Relaxed structures from a DFT study of interstitial Ga near the interface of amorphous Al2O3 on amorphous InGaZn4O7

They can include metastable forms and reference structures, such as a clean host or a free molecule. Learned potentials proposed many of the starting structures, and made any amorphous part.

A periodic cell (Al52Ga12In11O155Zn44, charge +2, net moment 1 μB), relaxed in HSE06:
274
Lattice="11 0 0 0 11 0 0 0 25.5228" pbc="T T T"
Al 3.618 1.386 0.02
Zn 3.571 4.411 0.062
O 8.567 7.797 0.135
O 5.527 3.937 0.164
Zn 0.572 1.354 0.308
Al 10.678 4.621 0.377
Zn 2.197 7.045 0.405
Zn 5.075 8.618 0.352
Ga 6.594 0.494 0.543
Zn 10.508 7.934 0.471
O 6.97 9.732 0.556
In 7.556 5.821 0.672
O 3.193 8.879 0.738
O 2.979 5.643 1.404
O 5.991 7.201 1.38
Zn 8.609 2.264 1.491
O 3.951 1.904 1.665
O 10.421 1.563 1.882
O 6.831 1.369 2.12
O 7.774 3.96 2.074
O 0.875 7.631 2.084
In 7.741 8.45 2.102
O 10.86 4.518 2.151
In 5.718 3.224 2.29
Zn 4.452 6.539 2.38
O 8.598 6.564 2.49
Zn 1.374 5.721 2.602
Zn 2.386 8.956 2.627
O 9.536 9.36 2.93
O 1.698 10.741 2.868
Zn 10.758 10.889 2.862
Ga 3.05 0.996 3.036
Zn 0.334 2.812 3.19
O 4.861 4.898 3.308
In 8.945 4.845 3.639
Zn 10.531 7.75 3.582
O 3.786 7.937 3.607
O 6.944 9.586 3.609
O 4.386 0.042 3.834
O 2.185 2.479 3.791
Zn 6.286 0.661 3.882
O 5.535 2.567 4.369
Zn 5.287 8.947 4.446
O 1.973 5.482 4.458
Ga 8.616 10.007 4.576
O 10.203 3.396 4.709
In 3.442 3.87 4.665
O 10.259 0.148 4.805
Zn 5.751 5.731 4.839
O 0.924 8.397 4.894
O 9.99 6.302 4.981
Zn 2.612 7.341 5.088
O 7.658 0.422 5.344
O 7.585 5.048 5.281
Zn 0.891 10.296 5.456
O 6.329 7.388 5.557
Zn 4.24 0.481 5.724
In 0.398 4.83 5.738
O 8.929 8.607 5.723
Zn 9.412 1.561 5.926
Ga 8.1 6.875 5.902
O 4.654 4.655 6.098
O 2.404 0.231 6.241
In 6.443 3.233 6.195
O 5.072 9.756 6.196
In 10.707 7.891 6.624
O 1.832 3.597 6.683
O 3.251 7.74 6.86
Zn 6.621 10.819 6.911
O 5.366 1.466 7.016
Zn 1.533 1.685 7.059
O 8.183 2.456 7.138
Zn 5.338 8.152 7.243
O 0.574 6.141 7.431
O 0.706 9.488 7.444
Zn 2.8 9.592 7.463
O 10.71 1.47 7.594
O 8.772 6.94 7.708
Zn 4.702 5.131 7.983
O 6.263 4.044 8.205
Zn 2.341 6.788 8.243
O 6.767 9.645 8.438
Zn 9.708 2.853 8.538
Ga 1.989 3.847 8.541
O 5.628 6.767 8.538
Zn 4.243 1.184 8.577
Zn 0.043 10.838 8.663
Zn 7.003 2.361 8.802
Zn 7.323 5.625 8.849
O 2.58 2.137 8.928
O 3.851 10.305 8.943
Zn 10.276 5.704 8.979
O 3.137 5.129 9.134
In 8.33 8.523 9.142
O 8.808 4.465 9.335
O 0.42 4.001 9.444
O 9.527 10.113 9.715
O 5.694 1.397 9.933
O 2.37 7.751 9.857
O 8.579 2.03 10.065
Zn 5.717 10.242 10.091
O 10.481 7.116 10.278
O 1.187 10.956 10.263
O 7.562 7.086 10.413
Zn 5.548 7.287 10.398
In 2.869 9.611 10.707
Ga 8.591 0.37 10.83
In 2.154 1.683 10.99
Ga 8.445 3.664 11.095
Ga 1.118 7.256 11.07
Zn 3.496 5.101 11.219
O 6.624 3.881 11.347
O 4.784 8.846 11.258
Ga 5.422 2.463 11.387
Zn 0.437 4.383 11.4
Zn 10.809 9.958 11.414
O 7.204 10.368 11.362
O 3.729 3.181 11.578
Zn 9.016 6.939 11.717
O 9.625 4.914 11.84
O 3.471 0.308 11.853
O 4.963 6.141 11.938
O 1.734 5.763 12.06
O 1.217 8.796 12.067
O 9.809 0.405 12.191
O 0.758 2.644 12.199
O 9.431 8.608 12.688
O 8.466 2.603 12.844
Zn 6.489 5.294 12.751
Zn 4.756 7.837 12.98
Zn 7.788 9.57 13.008
O 5.635 1.618 13.128
Ga 10.196 1.961 13.139
Al 4.133 0.517 13.44
O 8.015 6.201 13.612
Zn 0.06 8.529 13.707
Zn 9.684 5.253 13.784
O 3.035 7.516 13.894
Zn 4.297 3.256 13.993
Al 2.031 6.059 14.015
Ga 7.118 2.428 14.06
Zn 1.591 2.641 14.156
O 2.718 4.416 14.246
O 6.358 8.281 14.15
O 6.19 4.064 14.317
O 0.255 6.606 14.263
O 3.22 1.632 14.352
O 10.453 3.663 14.41
O 4.263 9.965 14.359
O 0.193 1.225 14.457
O 7.243 10.61 14.593
O 1.268 9.591 14.88
Al 7.611 7.273 14.966
Al 2.893 8.899 14.954
Al 5.841 9.725 15.249
Al 0.389 10.964 15.571
O 7.808 1.879 15.704
O 9.104 7.727 15.847
Al 8.172 0.18 15.93
Al 5.905 4.751 16.027
O 4.386 5.692 16.004
O 1.877 6.011 16.039
O 9.728 10.369 15.963
O 4.582 3.246 16.119
Al 10.702 3.675 16.112
Al 2.984 4.429 16.128
Al 0.208 6.639 16.084
O 1.465 3.252 16.255
O 6.891 6.343 16.275
O 5.361 0.144 16.557
O 10.118 5.332 16.626
O 3.229 8.391 16.605
O 6.511 8.943 16.727
Al 9.754 8.9 16.943
Al 4.816 1.769 17.029
O 7.402 4.112 16.968
O 0.898 0.519 17.086
O 0.35 8.14 17.093
O 9.815 2.736 17.29
Al 3.512 6.498 17.368
Al 1.637 1.984 17.49
Al 7.895 2.464 17.465
Al 8.496 5.386 17.489
O 7.801 0.19 17.723
Al 6.447 7.482 17.806
Al 1.947 8.622 17.815
O 3.293 1.527 17.916
O 3.137 4.699 17.928
Al 6.126 10.291 17.974
O 6.124 2.335 18.147
O 5.019 6.617 18.434
O 7.786 6.591 18.597
O 2.414 7.162 18.627
O 9.431 9.371 18.634
O 2.246 10.013 18.826
O 1.128 2.95 18.886
Al 10.283 3.095 19.044
O 9.181 4.547 19.1
O 6.002 8.867 19.072
Al 8.975 0.08 19.209
Al 3.323 0.353 19.236
O 5.08 0.167 19.335
O 8.768 1.938 19.273
Al 2.517 4.193 19.45
Al 5.666 3.101 19.651
O 6.424 4.678 20.007
Al 10.006 8.475 20.037
O 10.643 0.214 20.149
O 1.145 5.245 20.097
Al 8.203 5.633 20.139
Al 5.19 5.943 20.052
O 3.948 3.028 20.151
O 0.734 8.413 20.164
Al 2.031 6.952 20.33
Al 1.167 10.146 20.338
O 9.38 6.959 20.473
Al 5.043 8.637 20.542
O 7.746 10.764 20.504
O 3.58 5.548 20.631
Al 6.091 0.329 20.833
O 2.37 0.454 20.753
O 6.351 2.083 20.931
O 10.609 2.9 20.91
Ga 8.226 2.593 20.983
O 3.316 8.331 20.966
O 5.86 7.158 21.171
Al 0.584 4.289 21.43
O 9.505 9.176 21.605
O 5.3 9.975 21.643
Al 10.863 1.245 21.68
Al 3.868 2.804 21.939
O 8.36 5.567 22.045
O 2.241 3.717 22.052
O 1.855 6.642 22.13
Al 9.034 7.306 22.182
Al 8.321 10.389 22.177
O 9.137 1.199 22.342
O 0.778 10.299 22.309
Al 3.306 5.407 22.526
Al 2.352 0.361 22.564
O 3.995 1.188 22.618
Al 3 8.083 22.739
O 4.716 4.123 22.797
O 6.825 0.326 22.946
O 1.088 1.682 22.957
O 10.8 4.749 22.951
O 7.637 8.02 22.964
Al 5.998 7.236 23.062
O 4.233 6.859 23.161
O 10.45 7.516 23.241
O 7.555 3.32 23.438
Al 8.947 4.591 23.364
Al 10.591 9.338 23.369
O 3.206 9.896 23.413
Al 5.068 10.567 23.362
Al 7.904 1.578 23.641
Al 0.834 6.386 23.657
Al 1.605 3.312 23.84
O 8.946 10.029 23.848
Al 6.032 4.23 24.001
O 2.263 5.107 24.059
O 5.737 8.89 24.061
O 6.578 5.885 24.158
O 1.943 7.901 24.189
Al 7.696 8.928 24.556
O 3.07 2.77 24.68
O 5.043 0.46 25.022
O 0.287 9.554 25.049
Al 2.103 9.608 24.993
O 9.077 4.753 25.127
O 0.42 3.189 25.183
O 8.039 1.404 25.33
O 2.172 0.371 25.417
O 0.334 6.178 25.405

A periodic cell (Al52Ga12In11O155Zn44, charge +1), relaxed in HSE06:
274
Lattice="11 0 0 0 11 0 0 0 25.5228" pbc="T T T"
Al 3.623 1.352 0.056
Zn 3.551 4.4 0.083
Zn 0.572 1.361 0.238
O 5.496 3.913 0.204
O 8.565 7.779 0.168
Al 10.691 4.608 0.344
Zn 2.217 6.994 0.361
Zn 5.082 8.626 0.366
Ga 6.634 0.49 0.531
Zn 10.513 7.919 0.455
O 6.978 9.72 0.57
In 7.57 5.828 0.682
O 3.191 8.845 0.755
O 2.982 5.64 1.429
O 6.004 7.204 1.412
Zn 8.626 2.277 1.467
O 3.963 1.859 1.708
O 10.447 1.561 1.859
O 6.86 1.364 2.12
O 7.777 3.968 2.071
O 10.873 4.497 2.123
O 0.859 7.617 2.085
In 7.743 8.453 2.114
In 5.719 3.204 2.288
Zn 4.461 6.53 2.385
O 8.633 6.579 2.536
Zn 1.362 5.719 2.589
Zn 2.369 8.915 2.616
Zn 10.743 10.896 2.832
O 9.537 9.364 2.943
O 1.692 10.694 3.02
Ga 3.058 0.964 3.068
Zn 0.348 2.809 3.171
O 4.867 4.885 3.316
In 8.943 4.83 3.641
Zn 10.502 7.718 3.556
O 3.793 7.925 3.616
O 6.956 9.584 3.633
O 2.188 2.459 3.806
O 4.41 0.016 3.851
Zn 6.311 0.648 3.872
O 5.542 2.548 4.376
Zn 5.279 8.958 4.443
O 1.964 5.472 4.452
Ga 8.637 10.006 4.591
O 10.215 3.403 4.694
In 3.441 3.867 4.655
O 10.274 0.151 4.801
Zn 5.756 5.727 4.84
O 0.926 8.377 4.87
O 9.969 6.306 5.01
Zn 2.614 7.323 5.082
O 7.583 5.026 5.283
Zn 0.983 10.308 5.301
O 7.673 0.42 5.358
O 6.348 7.378 5.56
Zn 4.273 0.492 5.732
In 0.393 4.836 5.739
O 8.931 8.62 5.765
Zn 9.423 1.545 5.935
Ga 8.121 6.865 5.904
O 4.65 4.648 6.095
O 2.426 0.24 6.217
In 6.455 3.232 6.188
O 5.079 9.748 6.209
In 10.737 7.924 6.603
O 1.822 3.597 6.678
O 3.255 7.732 6.851
Zn 6.636 10.803 6.914
O 5.391 1.463 7.032
Zn 1.529 1.677 7.033
O 8.197 2.462 7.139
Zn 5.339 8.132 7.231
O 0.573 6.16 7.423
O 0.744 9.493 7.439
Zn 2.806 9.596 7.445
O 10.715 1.475 7.597
O 8.754 6.915 7.721
Zn 4.697 5.12 7.981
O 6.264 4.042 8.2
Zn 2.341 6.79 8.237
O 6.777 9.645 8.449
Zn 9.709 2.86 8.539
Ga 1.983 3.843 8.532
O 5.616 6.76 8.539
Zn 4.247 1.185 8.578
Zn 0.054 10.833 8.642
Zn 7.001 2.356 8.793
Zn 7.32 5.628 8.835
O 2.578 2.133 8.909
O 3.853 10.305 8.935
Zn 10.263 5.718 8.958
O 3.129 5.126 9.128
In 8.341 8.515 9.133
O 8.802 4.469 9.337
O 0.411 4.011 9.427
O 9.527 10.12 9.698
O 5.695 1.399 9.936
O 2.374 7.746 9.856
O 8.573 2.037 10.068
Zn 5.719 10.242 10.089
O 1.191 10.96 10.249
O 10.473 7.125 10.266
O 7.555 7.093 10.412
Zn 5.545 7.285 10.396
In 2.868 9.612 10.697
Ga 8.586 0.37 10.818
In 2.16 1.685 10.974
Ga 8.438 3.673 11.093
Ga 1.111 7.261 11.06
Zn 3.489 5.1 11.222
O 4.781 8.847 11.252
Ga 5.42 2.466 11.39
O 6.621 3.885 11.357
Zn 0.424 4.393 11.384
Zn 10.808 9.969 11.392
O 7.197 10.382 11.367
O 3.723 3.178 11.541
Zn 9.007 6.951 11.713
O 3.474 0.311 11.846
O 9.615 4.927 11.832
O 4.959 6.141 11.938
O 1.212 8.807 12.048
O 1.724 5.768 12.05
O 9.811 0.418 12.171
O 0.757 2.652 12.166
O 9.422 8.63 12.664
Zn 6.484 5.299 12.761
O 8.475 2.621 12.866
Zn 4.748 7.841 12.977
Zn 7.774 9.574 13.012
O 5.639 1.625 13.133
Ga 10.204 1.97 13.117
Al 4.13 0.527 13.435
O 8.009 6.219 13.613
Zn 0.046 8.562 13.687
Zn 9.68 5.277 13.774
O 3.024 7.531 13.881
Zn 4.319 3.258 14.032
Al 2.02 6.071 14.008
Ga 7.126 2.427 14.081
Zn 1.596 2.673 14.127
O 6.347 8.293 14.137
O 2.749 4.437 14.223
O 0.237 6.646 14.232
O 3.218 1.652 14.334
O 6.199 4.067 14.328
O 0.203 1.243 14.429
O 10.521 3.712 14.373
O 4.249 9.977 14.354
O 7.237 10.607 14.602
Al 2.877 8.91 14.947
O 1.256 9.611 14.855
Al 7.595 7.29 14.97
Al 5.82 9.735 15.251
Al 0.381 10.986 15.552
O 7.801 1.877 15.733
O 9.077 7.783 15.839
Al 8.15 0.175 15.954
Al 5.907 4.758 16.042
O 4.386 5.708 16.002
O 1.848 6.016 15.987
O 9.727 10.401 15.964
O 4.608 3.252 16.149
Al 10.752 3.741 16.078
Al 2.984 4.456 16.116
Al 0.195 6.682 16.052
O 1.502 3.266 16.221
O 6.896 6.341 16.272
O 5.37 0.148 16.547
O 10.109 5.381 16.592
O 3.203 8.398 16.598
O 6.428 8.909 16.719
O 7.395 4.118 16.981
Al 9.746 8.934 16.951
O 0.916 0.536 17.054
Al 4.849 1.767 17.058
O 0.339 8.164 17.072
O 9.851 2.814 17.222
Al 3.517 6.515 17.378
Al 1.663 1.993 17.457
Al 7.943 2.495 17.486
Al 8.504 5.385 17.488
O 7.776 0.097 17.726
Al 6.447 7.476 17.82
Al 1.926 8.629 17.819
O 3.307 1.512 17.902
O 3.101 4.741 17.904
Al 6.115 10.259 17.976
O 6.155 2.311 18.199
O 5.012 6.63 18.437
O 7.791 6.586 18.593
O 2.404 7.174 18.623
O 9.445 9.384 18.649
O 1.135 2.957 18.837
O 2.207 10.019 18.822
Al 10.315 3.091 18.994
O 8.836 1.918 19.132
O 9.184 4.544 19.091
O 6.056 8.848 19.102
Al 8.973 0.097 19.219
Al 3.31 0.333 19.224
O 5.061 0.102 19.308
Al 2.494 4.204 19.431
Al 5.611 3.12 19.653
O 6.383 4.691 19.988
O 3.857 3.11 20.074
O 1.128 5.247 20.081
Al 8.194 5.638 20.142
Al 5.167 5.963 20.066
Al 10.001 8.48 20.052
O 10.654 0.206 20.192
O 0.728 8.402 20.169
Al 2.036 6.941 20.335
Al 1.173 10.13 20.379
O 9.375 6.958 20.477
O 7.742 10.906 20.538
O 3.557 5.589 20.629
Al 5.06 8.653 20.564
O 2.412 0.424 20.769
Al 6.051 0.356 20.832
Ga 8.308 2.814 20.927
O 10.636 2.897 20.883
O 3.324 8.341 20.972
O 5.806 2.076 21.082
O 5.855 7.162 21.186
Al 0.597 4.295 21.437
O 9.445 9.183 21.596
Al 10.86 1.268 21.699
O 5.312 9.993 21.662
Al 4.16 2.673 21.843
O 8.315 5.582 22.043
O 2.229 3.729 22.064
O 1.841 6.632 22.13
Al 9.011 7.317 22.184
Al 8.362 10.48 22.21
O 0.821 10.222 22.324
O 9.263 1.125 22.503
Al 3.287 5.338 22.517
Al 2.359 0.333 22.58
O 3.956 1.157 22.748
Al 2.995 8.057 22.742
O 4.715 4.09 22.814
O 10.755 4.793 22.922
O 6.848 0.358 22.986
O 1.108 1.641 22.967
O 7.621 7.95 23.017
Al 5.978 7.212 23.086
O 4.217 6.82 23.16
O 10.438 7.519 23.237
Al 8.914 4.613 23.365
Al 10.593 9.329 23.386
O 3.215 9.861 23.444
Al 5.067 10.583 23.383
O 7.537 3.359 23.538
Al 7.938 1.631 23.628
Al 0.812 6.369 23.637
Al 1.662 3.274 23.808
O 8.943 9.963 23.871
Al 6.009 4.22 24.044
O 2.264 5.094 24.08
O 5.729 8.883 24.074
O 6.535 5.878 24.22
O 1.933 7.883 24.191
Al 7.69 8.897 24.561
O 3.037 2.749 24.779
Al 2.11 9.582 24.998
O 5.053 0.432 25.069
O 0.4 3.181 25.115
O 9.084 4.782 25.131
O 0.292 9.545 25.067
O 8.071 1.401 25.327
O 0.339 6.173 25.399
O 2.177 0.33 25.491

A periodic cell (Al52Ga11In11O155Zn44), relaxed in r2SCAN:
273
Lattice="11 0 0 0 11 0 0 0 25.5228" pbc="T T T"
Zn 3.587 4.346 0.027
O 2.199 0.27 0.071
Zn 0.56 1.294 0.134
Al 3.638 1.303 0.065
O 8.559 7.707 0.112
O 5.573 3.963 0.166
Zn 5.103 8.581 0.341
Al 10.691 4.546 0.367
Zn 2.239 6.915 0.437
Zn 10.518 7.861 0.449
Ga 6.677 0.483 0.452
O 7.016 9.705 0.534
In 7.545 5.773 0.634
O 3.243 8.792 0.825
Zn 8.642 2.27 1.386
O 6.02 7.167 1.404
O 3.001 5.525 1.454
O 3.993 1.857 1.701
O 10.453 1.536 1.807
O 6.887 1.337 2.072
O 7.8 3.945 2.06
O 0.9 7.565 2.101
In 7.769 8.429 2.085
O 10.86 4.452 2.156
In 5.743 3.184 2.265
Zn 4.472 6.493 2.373
O 8.697 6.574 2.517
Zn 1.369 5.655 2.615
Zn 2.396 8.88 2.658
Zn 10.746 10.879 2.771
O 9.571 9.344 2.926
Ga 3.075 0.944 3.053
O 1.698 10.662 3.06
Zn 0.343 2.744 3.17
O 4.913 4.867 3.319
In 8.979 4.811 3.629
Zn 10.519 7.685 3.553
O 3.833 7.88 3.631
O 6.983 9.573 3.619
Zn 6.333 0.609 3.824
O 2.188 2.429 3.796
O 4.425 10.975 3.824
O 5.531 2.502 4.368
Zn 5.311 8.933 4.446
O 1.983 5.446 4.47
Ga 8.666 10.021 4.578
O 10.242 3.357 4.722
In 3.469 3.831 4.65
O 10.301 0.171 4.774
Zn 5.774 5.755 4.83
O 0.966 8.391 4.863
O 9.99 6.294 5.016
Zn 2.639 7.286 5.087
Zn 1.056 10.355 5.185
O 7.687 0.438 5.344
O 7.599 5.016 5.265
O 6.387 7.385 5.575
Zn 4.337 0.53 5.704
In 0.409 4.816 5.778
O 8.965 8.635 5.755
Zn 9.481 1.574 5.925
Ga 8.167 6.865 5.907
O 4.674 4.659 6.081
O 2.47 0.275 6.167
In 6.489 3.237 6.166
O 5.114 9.765 6.192
In 10.784 7.999 6.616
O 1.866 3.585 6.726
O 3.3 7.735 6.833
Zn 6.674 10.824 6.924
O 5.411 1.483 7.044
Zn 1.571 1.66 7.062
O 8.257 2.49 7.135
Zn 5.407 8.189 7.271
O 0.595 6.204 7.419
Zn 2.848 9.611 7.36
O 0.798 9.556 7.487
O 10.758 1.505 7.634
O 8.768 6.928 7.734
Zn 4.716 5.134 7.955
O 6.301 4.075 8.18
Zn 2.369 6.804 8.211
O 6.808 9.641 8.443
O 5.616 6.771 8.542
Zn 4.247 1.227 8.607
Zn 9.765 2.912 8.566
Ga 2.01 3.819 8.597
Zn 0.134 10.89 8.723
Zn 7.068 2.393 8.766
Zn 7.333 5.669 8.834
O 3.89 10.315 8.843
Zn 10.253 5.782 8.923
O 2.591 2.138 9.056
O 3.151 5.16 9.12
In 8.411 8.556 9.204
O 0.411 4.097 9.425
O 8.816 4.519 9.363
O 2.285 7.81 9.8
O 9.591 10.191 9.752
O 5.767 1.471 9.896
O 8.625 2.1 10.08
Zn 5.707 10.288 10.096
O 10.37 7.233 10.223
O 1.207 0.034 10.396
O 7.55 7.117 10.437
Zn 5.572 7.281 10.407
In 2.882 9.653 10.603
Ga 8.602 0.436 10.829
Ga 1.009 7.385 11.011
Ga 8.424 3.743 11.118
Zn 3.491 5.221 11.133
O 4.769 8.831 11.193
In 2.198 1.723 11.269
Ga 5.44 2.528 11.344
O 6.596 3.989 11.335
O 7.225 10.387 11.32
Zn 0.367 4.458 11.377
O 3.826 0.312 11.541
Zn 10.83 10.059 11.529
O 3.776 3.328 11.59
Zn 8.958 6.987 11.784
O 9.584 5.017 11.902
O 1.686 5.881 11.964
O 4.916 6.2 11.994
O 1.223 8.838 12.125
O 0.568 2.744 12.209
O 9.727 0.432 12.287
O 9.476 8.639 12.736
O 8.344 2.642 12.812
Zn 6.414 5.31 12.82
Zn 4.769 7.953 12.962
Zn 7.867 9.688 12.999
O 5.553 1.706 13.139
Al 4.113 0.541 13.25
Ga 10.068 2.037 13.214
O 2.767 1.597 13.488
O 7.924 6.292 13.631
Zn 4.084 3.293 13.782
Al 2.013 6.17 13.803
Zn 0.066 8.624 13.827
Zn 9.57 5.32 13.875
O 3.054 7.606 13.94
O 6.359 8.505 14.04
Ga 7.037 2.475 14.095
Zn 1.413 2.761 14.212
O 2.56 4.539 14.17
O 0.32 6.655 14.335
O 4.234 10.108 14.325
O 6.105 4.094 14.412
O 10.188 3.693 14.517
O 7.352 10.766 14.543
O 0.036 1.31 14.58
Al 7.513 7.444 14.94
Al 2.907 9.026 14.981
O 1.291 9.748 14.988
Al 5.89 9.935 15.206
Al 0.401 0.118 15.74
O 7.862 2.007 15.686
O 3.915 2.849 15.686
O 8.985 7.804 15.841
Al 8.264 0.301 15.924
Al 6.036 4.951 16.04
Al 2.894 4.374 16.073
Al 0.357 6.58 16.147
O 6.532 6.641 16.117
O 9.79 10.406 16.05
O 1.266 3.324 16.176
Al 10.524 3.626 16.23
O 4.353 5.427 16.169
O 2.009 6.044 16.229
O 5.446 0.292 16.396
O 3.201 8.456 16.636
O 10.223 5.371 16.718
O 6.497 9.094 16.677
O 7.594 4.425 16.808
Al 4.63 1.79 16.91
Al 9.701 8.895 16.978
O 0.307 8.11 17.069
O 0.83 0.873 17.243
Al 3.51 6.619 17.244
Al 7.713 2.714 17.377
Al 2.024 2.371 17.508
O 9.643 2.795 17.494
O 7.819 0.192 17.645
O 5.894 2.801 17.68
Al 8.707 5.473 17.667
Al 6.359 7.609 17.731
O 3.28 1.224 17.765
Al 1.858 8.592 17.845
O 2.902 4.051 17.886
Al 6.068 10.5 17.927
O 4.975 6.617 18.373
O 7.756 6.721 18.473
O 2.444 7.135 18.622
O 9.474 9.407 18.685
O 1.653 9.96 18.903
Al 1.063 0.683 19.035
O 5.736 9.022 18.952
Al 8.764 0.087 19.14
O 5.706 0.692 19.224
O 7.9 2.33 19.203
O 1.428 2.454 19.212
O 9.179 4.714 19.236
Al 9.601 2.931 19.34
Al 6.001 2.688 19.546
O 10.249 0.94 19.638
Al 2.64 3.85 19.615
O 6.463 4.684 19.994
O 1.136 5.023 19.966
Al 5.158 5.847 19.965
O 4.173 3.026 20.121
Al 9.972 8.513 20.127
Al 8.011 5.68 20.177
Al 1.907 6.614 20.234
O 0.637 7.996 20.207
Al 4.959 8.69 20.487
O 3.528 5.51 20.569
O 8.98 7.206 20.578
Al 1.589 9.463 20.644
O 7.835 10.675 20.583
O 1.37 0.332 20.909
Al 6.219 0.348 20.864
O 3.176 8.576 20.946
O 10.405 3.002 20.994
O 5.762 7.179 21.061
O 6.117 2.056 21.328
Al 0.533 4.262 21.398
Al 10.823 1.34 21.564
O 9.945 9.558 21.575
O 5.294 10.009 21.58
Al 4.468 2.57 21.796
O 2.128 3.671 22.011
O 8.394 5.415 22.045
O 1.829 6.553 22.094
Al 8.52 10.445 22.23
Al 8.968 7.07 22.307
O 3.851 1.064 22.518
O 9.283 1.102 22.473
Al 3.291 5.306 22.482
O 1.313 9.505 22.491
Al 2.263 0.26 22.595
O 4.708 4.062 22.813
Al 2.841 8.116 22.758
O 7.631 7.977 22.9
O 6.911 0.193 23.021
O 10.802 4.758 22.962
O 4.164 6.879 23.031
Al 5.931 7.248 22.993
O 0.997 1.478 23.102
O 10.431 7.412 23.222
Al 5.093 10.511 23.347
O 7.557 3.332 23.434
Al 9.005 4.438 23.35
Al 10.69 9.199 23.357
Al 7.911 1.609 23.494
O 3.349 9.844 23.604
Al 0.849 6.273 23.662
Al 1.682 3.199 23.77
O 9.044 9.84 23.861
Al 6.056 4.233 23.964
O 2.307 5.025 24.063
O 6.517 5.914 24.118
O 5.774 8.831 24.061
O 1.97 7.756 24.291
Al 7.706 8.867 24.51
O 3.087 2.671 24.718
O 5.088 0.464 24.999
O 0.453 3.158 25.131
O 9.084 4.678 25.126
O 0.338 9.476 25.08
Al 2.168 9.52 25.06
O 8.087 1.417 25.231
O 0.337 6.106 25.423
